DFT results

Formula; Symmetry; System; Theory; Remark; Result
wurtzite AlN; P63mc; Si on Al's site next to Ti on Al's site, charge +1, spin 1/2, about C1 symmetry, nucleus: Al with 4 N at 1.88 to 1.90 Å, 3.02 Å from the atom with the most spin; HSE06; the sign means little, as η is near 1; "aluminum-27 nuclear quadrupole coupling eQV_zz/h 2.56 MHz; nuclear quadrupole coupling asymmetry η 0.98"
alpha-alumina; R-3c, no. 167; Ru at an interstitial site, charge +3, spin 1/2, about C1 symmetry, nucleus: Al with 6 O at 1.85 to 1.92 Å and 1 Ru at 2.26 Å, part of the defect, 2.26 Å from the atom with the most spin; DD-PBE0 on HSE06 geometries; -; "aluminum-27 nuclear quadrupole coupling eQV_zz/h -4.31 MHz; Voronoi spin population of the atom -0.002 electrons"